First-principles data

Crystal; Method; Remark; 600 K thermal conductivity by the Allen-Feldman (AF) method [W m-1 K-1]
amorphous Al0.9Mg0.1OxNy (N/(N+O) = 0.5); r2SCAN+rVV10; "a learned potential made the glass; this method failed its lab check; its conductivities tend to be low"; 1.84
amorphous Bi0.5Zr0.5O1.75; r2SCAN+rVV10; "a learned potential made the glass; the cells have voids; this method failed its lab check; its conductivities tend to be low"; 0.762
amorphous Sb10Se15Te75; r2SCAN+rVV10; "a learned potential made the glass; this method failed its lab check; its conductivities tend to be low"; 0.149
amorphous Ta0.46Ti0.31Pb0.23O2; r2SCAN+rVV10; "a learned potential made the glass; this method failed its lab check; its conductivities tend to be low"; 0.736